DFT results

With an optimally tuned hybrid (PBE-based, with a spin-orbit correction), we obtain for hexagonal MgTe (space group P6₃/mmc) a calculated Eg^dir − Eg (optimally tuned hybrid) of 0.00 eV.